First-principles data

Fm-3m Cu (110)/Fm-3m SrS (100) interface, fit 2
functional: r²SCAN+rVV10
remark: this method failed a lab check: work of separation
work of separation: 0.975 J m-2